At the r2SCAN meta-GGA level, chlorine substituting for oxygen in amorphous InGaZnO₄ generated with a cooling rate of 270 K/ps (on a threefold O site with Ga (1.82, 1.84 Å) and In (2.31 Å) neighbors in the defect-free host, Fermi energy at the conduction band edge, with respect to ½Cl₂ and ½O₂) (remark: a learned potential made the glass; not checked against measurements; one site in one model; may include the glass's own relaxation) shows a defect formation energy E^f[X^q] for q = +1 of 2.25 eV.
According to r2SCAN+rVV10//rev-vdW-DF2, CH₃C(CH)CC(CH₂)CH₃ adsorbed on the Ru(101̄1) surface (remark: the same calculation in rev-vdW-DF2 missed its lab check) has an E_f (vs. CH₄(g), H₂(g)) of 4.57 eV.
According to rev-vdW-DF2, Mo(cyclo[CCHCHCHCHCH])(C6H6) adsorbed on Mo(110) (remark: this method missed its lab check) has a formation energy E_f with respect to solid molybdenum and gaseous CH₄ and H₂ of 9.31 eV.
At the r2SCAN+rVV10//rev-vdW-DF2 level, CH₂CH(CH)O adsorbed on the Rh(211) surface (remark: the same calculation in rev-vdW-DF2 missed its lab check; the slab's lower magnetic state isn't used) shows a formation energy taking CH₄(g), H₂O(g) and H₂(g) as reference states of 3.00 eV.